DFT results

adsorbed cyclo[C(CH2CH3)(SiCl2)CHCHCHCH] on the Ru/Si-terminated CsCl-type RuSi(110) surface
functional: rev-vdW-DF2
longest Si-Cl bond length in the adsorbate: 2.21 angstrom